Simulation summary

Calculations on a Ge dopant on a Co site in L12 TiCo3 (1 in 24) with DFT-PBEsol yield a cell parameter a of 3.541 Å.

Calculations on Pd substituting for Cu in ZrCuGe2 (space group P4/nmm) (1 in 8) with DFT-r2SCAN yield a cell parameter a of 3.795 Å, a unit-cell parameter c of 9.236 Å, a mean dopant–neighbour distance over the 8 closest atoms of 2.606 Å and a relative variation of the volume per atom of 0.799 %.

With DFT-r2SCAN, we obtain for trigonal Sc7Hf2 (space group P-31m) a cell parameter a of 5.600 Å and a unit-cell parameter c of 8.014 Å.

Calculations on a Si dopant on an As site (site 1 of 3) in monoclinic In5Ga3As3Sb5 (space group Cm) (1 in 6) with DFT-r2SCAN yield a cell parameter a of 29.06 Å, a length of lattice vector b of 4.359 Å, a unit-cell parameter c of 7.643 Å, a mean dopant–neighbour distance over the 4 closest atoms of 2.486 Å and a relative variation of the volume per atom of -0.594 %.

Calculations on orthorhombic Ni3AgCu4 (space group Pmm2) with DFT-r2SCAN yield a cell parameter a of 2.574 Å, a length of lattice vector b of 7.129 Å and a unit-cell parameter c of 5.137 Å.

Calculations on In2Al2N3P (space group Pm) with DFT-r2SCAN yield a cell parameter a of 5.588 Å, a length of lattice vector b of 3.430 Å and a unit-cell parameter c of 12.30 Å.

Calculations on Ga substituting for Si (site 3 of 3) in Sr2Pd3ZnSi4 (space group C222) (1 in 12) with DFT-r2SCAN yield a cell parameter a of 6.043 Å, a length of lattice vector b of 6.065 Å, a unit-cell parameter c of 10.21 Å, a mean dopant–neighbour distance over the 5 closest atoms of 2.639 Å and a relative variation of the volume per atom of 0.821 %.

Calculations on trigonal Y3PBi2 (space group P-3m1) with DFT-PBEsol yield a cell parameter a of 4.203 Å, a unit-cell parameter c of 10.67 Å, a crystal density of 7.280 g/cc, an average nearest-neighbor distance of 2.964 Å and a minimum nearest-neighbour distance of 2.851 Å.

Calculations on an Al dopant on a Cd site in trigonal Mg2CdHgSe4 (space group P3m1) (1 in 4) with DFT-r2SCAN yield a cell parameter a of 4.288 Å, a unit-cell parameter c of 13.90 Å, a mean dopant–neighbour distance over the 4 closest atoms of 2.439 Å and a relative variation of the volume per atom of -0.346 %.

Calculations on a Co dopant on a Ni site (next to 9 Ni and 3 Pd) in hexagonal PdNi5 (space group P-62m) (1 in 30) with DFT-r2SCAN yield a cell parameter a of 4.356 Å, a unit-cell parameter c of 4.152 Å, a mean dopant–neighbour distance over the 12 closest atoms of 2.507 Å and a relative variation of the volume per atom of -0.058 %.

Calculations on a La dopant on a Ba site in cubic perovskite BaMoO3 (space group Pm-3m) (1 in 8) with DFT-r2SCAN yield a cell parameter a of 4.033 Å, a mean dopant–neighbour distance over the 12 closest atoms of 2.784 Å and a relative variation of the volume per atom of -0.361 %.

Calculations on Ge substituting for C (next to 2 Hf, 1 Mo and 3 Zr) in HfZr2MoC4 (space group P-1) (1 in 16) with DFT-r2SCAN yield a cell parameter a of 3.291 Å, a length of lattice vector b of 5.698 Å, a unit-cell parameter c of 5.686 Å, a mean dopant–neighbour distance over the 6 closest atoms of 2.507 Å and a relative variation of the volume per atom of 3.810 %.

Calculations on a Hf dopant on a Ti site in tetragonal TiV2N (space group P4/nmm) (1 in 8) with DFT-r2SCAN yield a cell parameter a of 3.044 Å, a unit-cell parameter c of 10.17 Å, a mean dopant–neighbour distance over the 5 closest atoms of 2.189 Å and a relative variation of the volume per atom of 1.334 %.

When Nb2AlC (P63/mmc) is measured, a = 3.1, c = 13.8 Å (MAX phase). Calculations on Nb2AlC MAX phase (space group P63/mmc) with DFT-r2SCAN yield a cell parameter a of 3.105 Å and a unit-cell parameter c of 13.95 Å.

With DFT-r2SCAN, we obtain for a Na dopant on a Co site in delafossite PtCoO2 (1 in 7) a cell parameter a of 2.838 Å, a unit-cell parameter c of 17.94 Å, a mean dopant–neighbour distance over the 6 closest atoms of 2.086 Å and a relative variation of the volume per atom of 1.571 %.

With DFT-r2SCAN, we obtain for monoclinic Sc2Ag2SnS6 (space group C2/m) a cell parameter a of 6.443 Å, a length of lattice vector b of 11.23 Å and a unit-cell parameter c of 6.668 Å.

Calculations on Ni2In2Bi (space group P3m1) with DFT-r2SCAN yield a cell parameter a of 4.456 Å and a unit-cell parameter c of 5.566 Å.

With DFT-r2SCAN, we obtain for Cd substituting for Zn in Y2NiZnO6 (space group R-3) (1 in 4) a cell parameter a of 5.453 Å, a unit-cell parameter c of 12.92 Å, a mean dopant–neighbour distance over the 6 closest atoms of 2.210 Å and a relative variation of the volume per atom of 3.737 %.

With DFT-r2SCAN, we obtain for orthorhombic In4N2AsSb (space group Pmm2) a cell parameter a of 3.857 Å, a length of lattice vector b of 8.066 Å and a unit-cell parameter c of 5.799 Å.

Calculations on a Cu dopant on a Cd site in tetragonal ordered Cd0.2Zn0.8O (space group I-4m2) (1 in 5) with DFT-r2SCAN yield a cell parameter a of 3.253 Å, a unit-cell parameter c of 23.45 Å, a mean dopant–neighbour distance over the 4 closest atoms of 1.986 Å and a relative variation of the volume per atom of -1.432 %.

Calculations on a Cu dopant on an Al site (13-fold site) in triclinic Fe3Al2Si3 (space group P-1) (1 in 8) with DFT-r2SCAN yield a cell parameter a of 4.565 Å, a length of lattice vector b of 6.250 Å, a unit-cell parameter c of 7.397 Å, a mean dopant–neighbour distance over the 13 closest atoms of 2.647 Å and a relative variation of the volume per atom of -0.221 %.

Calculations on Ti4SiC2S (space group P-6m2) with DFT-r2SCAN yield a cell parameter a of 3.128 Å, a unit-cell parameter c of 11.99 Å, a crystal density of 4.507 g/cc, an average nearest-neighbor distance of 2.250 Å and a minimum nearest-neighbour distance of 2.135 Å.

Calculations on La2GeI2 (space group C2/m) with HSE06+D3 yield a cell parameter a of 7.742 Å, a length of lattice vector b of 4.481 Å, a unit-cell parameter c of 11.28 Å, a crystal density of 5.268 g/cc, an average nearest-neighbor distance of 3.163 Å and an average bond length from Ge to its 6 closest atoms of 3.078 Å.

With DFT-r2SCAN, we obtain for tetragonal Ti5Nb2Au (space group I4/mmm) a cell parameter a of 6.447 Å and a unit-cell parameter c of 6.511 Å.